1. tetragonal TiPbO₃ in #99, Ruᵢ: DFT-HSE06 (remark: a lower state may be missing; less sure for a partly filled d or f shell; the host's gap is unsure; this method missed its lab check) transition level above valence band (+1/0) 1.74 eV, transition level below conduction band (+1/0) 1.40 eV
2. Co-atom interstitial in amorphous SiCN:H film material with hydrogen concentration of 39 at.%, most stable site in each amorphous cell, cell-averaged: DD-PBE0 on r2SCAN geometries (remark: not checked against measurements; the glass is a bond-switching model; this method may prefer other sites; charge or spin leaves the guest in some cells; an electronic state is unsure; inside a band) transition level above valence band (+3/+2) -0.53 eV
3. alpha-Al2O3 in R-3c, Zn on Al's site, in its lowest form at each charge: HSEsol (remark: not checked against measurements) transition level above valence band (+1/0) 0.56 eV, pressure coefficient of the transition level's height above the valence band (+1/0) -1 meV/GPa, pressure coefficient of the transition level's depth below the conduction band (+1/0) 50 meV/GPa
4. Ir-for-Pd substitution in suspended single-layer penta-PdS₂: dielectric-dependent range-separated hybrid r2SCAN (remark: such values missed their lab check) transition level above valence band (+1/0) 0.26 eV, transition level below conduction band (+1/0) 2.50 eV, transition level relative to the vacuum level (+1/0) -6.27 eV, transition level above valence band (0/-1) 1.92 eV, transition level below conduction band (0/-1) 0.84 eV, transition level relative to the vacuum level (0/-1) -4.61 eV
5. monoclinic HfO2, Hf-site Tc, net spin 0 μB at charge -3 and 1 μB at charge -4, in a metastable form at charge -3: DFT-r2SCAN (remark: one charge is never the lowest (negative U); a lower electronic state was found; this method missed its lab check) transition level above valence band (-3/-4) 3.11 eV, transition level below conduction band (-3/-4) 1.48 eV
6. rutile TiO₂, Pd_Ti: G₀W₀@r2SCAN + r2SCAN relaxation energies (remark: less sure for a partly filled d or f shell; a charge may not be stable; the host's gap is unsure; not converged with the cell's size; not checked against measurements) transition level above valence band (0/-1) 1.88 eV
7. V_Sn in free-standing monolayer SnS (puckered): r2SCAN+rVV10 + spin-orbit coupling (remark: an unsure charge correction; such values missed their lab check) transition level above valence band (+2/0) -0.16 eV, transition level below conduction band (+2/0) 1.94 eV, transition level relative to the vacuum level (+2/0) -5.12 eV
8. α-quartz SiO₂, C_Si: DFT-HSE06 (remark: a charge may not be stable; the host's gap may be too narrow) transition level above valence band (+1/0) 0.88 eV, transition level below conduction band (+1/0) 6.94 eV
9. Zr on S's site in free-standing monolayer 1T-ZrS2: r2SCAN+rVV10 (remark: such values missed their lab check) transition level above valence band (+2/+1) 0.77 eV, transition level below conduction band (+2/+1) 0.76 eV, transition level relative to the vacuum level (+2/+1) -6.03 eV, transition level above valence band (-1/-2) 2.05 eV, transition level below conduction band (-1/-2) -0.52 eV, transition level relative to the vacuum level (-1/-2) -4.75 eV
10. monoclinic ZrO2 in P21/c, Te on O's site, on the O site with 3 Zr neighbours at a mean 2.09 Å, net spin 0 μB at charge 0 and 1 μB at charge -1: HISS (remark: this method missed its lab check) transition level above valence band (0/-1) 5.63 eV, transition level below conduction band (0/-1) 0.51 eV
11. rhombohedral YOF, Tiᵢ: r2SCAN with HSE06 band edges (remark: a lower state may be missing; less sure for a partly filled d or f shell; the host's gap may be too narrow) transition level above valence band (+2/+1) 4.90 eV, transition level below conduction band (+2/+1) 1.74 eV, transition level above valence band (+1/0) 5.16 eV, transition level below conduction band (+1/0) 1.48 eV
12. HfZrO4 in P21, Mg on Hf's site, an ordered alloy: r2SCAN with HSE06 band edges (remark: the host's gap may be too narrow; the carriers probably lie mostly on the host's atoms) transition level above valence band (0/-2) 1.27 eV, transition level below conduction band (0/-2) 4.44 eV
13. AlN, Ge_N, M_tot = 0 μ_B at q = +5, M_tot = 1 μ_B at q = +4: HISS (remark: one charge is never the lowest (negative U); an unsure charge correction; this method missed its lab check) transition level above valence band (+5/+4) 1.91 eV, transition level below conduction band (+5/+4) 4.71 eV
14. Ge, Cl_Ge: DFT-HSE06 (remark: an unsure finite-size correction; spin-orbit coupling matters here, and is left out; a charge may not be stable; this method missed its lab check) transition level above valence band (+1/0) 0.28 eV, transition level below conduction band (+1/0) 0.47 eV
15. zinc-blende CdS in F-43m, Ge on S's site: r2SCAN with HSE06 band edges (remark: a charge may not be stable) transition level above valence band (+2/+1) 0.87 eV, transition level below conduction band (+2/+1) 1.24 eV, transition level above valence band (+1/0) 0.97 eV, transition level below conduction band (+1/0) 1.14 eV
16. trigonal Te, Br_Te: r2SCAN+rVV10 with HSE06 band edges (remark: an unsure finite-size correction; spin-orbit coupling matters here, and is left out; a charge may not be stable; this method missed its lab check) transition level above valence band (+1/0) 0.49 eV, transition level below conduction band (+1/0) 0.12 eV, transition level above valence band (0/-1) 0.55 eV, transition level below conduction band (0/-1) 0.06 eV
17. ZnGaInO₄ in #10, Li_Zn-V_O pair, cation-ordered phase, lowest-total-energy configuration at each defect charge: DFT-HSE06 (remark: not checked against measurements) transition level above valence band (+1/-1) 2.89 eV, pressure coefficient of the transition level's height above the valence band (+1/-1) -9 meV/GPa, pressure coefficient of the transition level's depth below the conduction band (+1/-1) 32 meV/GPa
18. beta-Si3N4 in P63/m, Au on Si's site, in its lowest form at each charge: DFT-r2SCAN (remark: the spin is unsure; not checked against measurements) transition level above valence band (-1/-2) 1.92 eV, pressure coefficient of the transition level's height above the valence band (-1/-2) 22 meV/GPa, pressure coefficient of the transition level's depth below the conduction band (-1/-2) -8 meV/GPa
19. Se substituting for Hf in free-standing monolayer 1T-HfSe₂: r2SCAN+rVV10 + spin-orbit coupling (remark: such values missed their lab check) transition level above valence band (0/-2) 1.03 eV, transition level below conduction band (0/-2) -0.25 eV, transition level relative to the vacuum level (0/-2) -4.68 eV
20. V_Se–N_Se vacancy–substitution complex, coplanar, in isolated monolayer 2H-MoSe₂: r2SCAN+rVV10 + spin-orbit coupling (remark: such values missed their lab check) transition level above valence band (-1/-2) 2.11 eV, transition level below conduction band (-1/-2) -0.64 eV, transition level relative to the vacuum level (-1/-2) -3.38 eV
21. diamond cubic Si in Fd-3m, interstitial Mn, in its lowest form at each charge: DFT-r2SCAN transition level above valence band (+2/+1) 0.03 eV, pressure coefficient of the transition level's height above the valence band (+2/+1) -21 meV/GPa, pressure coefficient of the transition level's depth below the conduction band (+2/+1) 3 meV/GPa [lab value: Si (Fd-3m): defect level above the valence band = 0.26 eV (for Mn, donor, ++/+, interstitial)]
22. InP, Si_P: r2SCAN+rVV10 with HSE06 band edges (remark: this method missed its lab check) transition level above valence band (0/-1) 0.19 eV, transition level below conduction band (0/-1) 1.22 eV [lab value: InP (F-43m): defect level above the valence band = 0.03 eV (for Si, acceptor)]
23. 4H-SiC, W_Si, global-minimum configuration found for each charge state: DFT-HSE06 (remark: not checked against measurements) transition level above valence band (+1/0) 1.68 eV, pressure coefficient of the transition level's height above the valence band (+1/0) 9 meV/GPa, pressure coefficient of the transition level's depth below the conduction band (+1/0) -6 meV/GPa [lab value: SiC (4H, P63mc): defect level below the conduction band = 1.45 eV (for W, deep donor (+/0), approximate optical photoionization threshold, photo-induced absorption threshold)]
24. adsorbed Hf atom (Hf_ad) on free-standing monolayer 1T-PtSe₂: r2SCAN+rVV10 (remark: depends on the cell's size; the carrier is lower when delocalised; the same atoms are lower as another defect; such values missed their lab check) transition level above valence band (0/-1) 2.23 eV, transition level below conduction band (0/-1) -0.65 eV, transition level relative to the vacuum level (0/-1) -3.72 eV